First-principles data

Q: What does DFT-HSE06 give for Tl2Li3I5 (thallium lithium iodide) (space group C2/m)?
A: The enthalpy of formation is -1.2 eV atom⁻¹.